1. trisilicon tetranitride (Si3N4), Si primary knock-on atom (PKA), β-Si3N4 structure, PKA coordinated by 4 N, 182-atom supercell, 0 K, recoil direction ~3° from [0001] and 31° from the direction to a bonded neighbor, impact parameter 0.1 Å with the Si atom 2.9 Å ahead: r2SCAN molecular dynamics peak kinetic energy of any non-PKA atom (106 eV recoil) 32.7 eV
2. tungsten(IV) sulfide (WS2), S primary knock-on atom (PKA), 2H polytype, bonded to 3 W, 150-atom cell at 0 K, r2SCAN+rVV10 lattice, recoil about 3° off [0001] and 47° from a bonded neighbour, impact parameter 0.2 Å to the S atom 3.1 Å ahead: r2SCAN molecular dynamics peak kinetic energy of any non-PKA atom (6.91 eV recoil) 0.7 eV, peak kinetic energy of any non-PKA atom (11.9 eV recoil) 1.8 eV, peak kinetic energy of any non-PKA atom (20.6 eV recoil) 5.4 eV, peak kinetic energy of any non-PKA atom (24.8 eV recoil) 6.6 eV, peak kinetic energy of any non-PKA atom (29.7 eV recoil) 12.1 eV, peak kinetic energy of any non-PKA atom (32.6 eV recoil) 15.4 eV